First-principles data

| Compound | Symmetry | Method | Result |
|---|---|---|---|
| LuAlSe3 | Pnma | DFT-HSE06 | calculated least direct gap 2.76 eV |
| Hg3Te2S | C2 | DFT-HSE06 | calculated band gap 1.15 eV |